First-principles data

When a Zn atom (neighbours O at 1.93, 2.02, 2.04, 2.05 and 2.28 Å; nearest metal Ga at 2.67 Å; 5.21 Å from the defect) at an O vacancy holding one H (charge 0; as H on metal; the missing O was bonded to 1 In, 1 Ga and 1 Zn; nearest metals In at 1.9 Å, Zn at 2.1 Å, Ga at 2.3 Å, In at 3.3 Å and In at 3.4 Å) in a-InGaZnO (In:Ga:Zn = 2:3:1) is calculated with DFT-r2SCAN (remark: not checked against measurements; a learned potential made the glass; it may ionize in a larger cell; the isotropic part lacks core polarization; this form is never the stable one in HSE06), the isotropic ⁶⁷Zn hyperfine coupling is 14.7 MHz, the principal ⁶⁷Zn hyperfine value (smallest in size) is 14.0 MHz, the principal ⁶⁷Zn hyperfine value (middle in size) is 14.2 MHz and the principal ⁶⁷Zn hyperfine value (largest in size) is 16.0 MHz.